Computed values

According to r2SCAN, Rh₂BaB₂N [#139] has an electric field gradient Vzz at Ba of 2.55 ×10²¹ V/m², an EFG asymmetry parameter η at the Ba site of 0.00, a size of the Ba NMR quadrupolar coupling CQ of 14.5 MHz, a highest Ba NQR frequency of 7.27 MHz, an electric field gradient Vzz at Rh of 10.0 ×10²¹ V/m² and an EFG asymmetry parameter η at the Rh site of 0.00.

At the r2SCAN level, Ag4AuZn [Amm2] shows an interband imaginary permittivity ε″ at 3 eV of 3.0 and an interband imaginary permittivity ε″ at 5 eV of 3.9.

At the r²SCAN+rVV10 level, Bi₄In₃Ba [#12] shows an interband imaginary permittivity ε″ at 3 eV of 14 and an interband imaginary permittivity ε″ at 5 eV of 4.6.

At the r²SCAN+rVV10 level, BiTlFr₂Cl₆ [#14] shows a 6s-projected electron count per Tl site in the occupied bands of 1.9, a barycentre of the filled part of the Tl 6s band referenced to the valence band edge Ev of -3.75 eV, a 6p-projected electron count per Tl site in the occupied bands of 0.8, a 6s-projected electron count per Bi site in the occupied bands of 2.0, a barycentre of the filled part of the Bi 6s band referenced to the valence band edge Ev of -9.87 eV and a 6p-projected electron count per Bi site in the occupied bands of 1.9.